Simulation summary

Task: estimate the GGA-PBE result for TiSnS4 in #74 (under uniaxial strain of -0.5% in the [001] direction).
Answer: largest Sn–ligand distance in the first coordination shell 2.630 angstrom and average strain perpendicular to the loading direction 0.146 %

Q: What does GGA-PBEsol give for Ag3Cu3Sn2 in Pm (+1.5% biaxial strain in the (001) plane)?
A: The largest Sn–ligand distance in the first coordination shell is 3.032 angstrom and the out-of-plane strain ε⊥ for the (001) orientation is -1.298 %.

Q: What does GGA-PBEsol give for ordered SnGe0.5Si1.5N4 in #6 (-3% biaxial strain parallel to (001))?
A: The largest Sn–ligand distance in the first coordination shell is 2.088 angstrom and the out-of-plane strain ε⊥ for the (001) orientation is 2.179 %.